Calculated properties

We ran r2SCAN+rVV10 on the reaction O-H* + Sn(NMe2)4 → O-Sn(NMe2)3* + HNMe2 (first ligand exchange) on hydroxylated HfO$_2$($\bar{1}$11) (monoclinic) with 2.3 terminal OH, 2.3 bridging OH and 2.3 H$_2$O per square nanometre (1.31 nm² slab cell) and found that its r(Sn-O), bond formed, in the product geometry is 1.98 Å.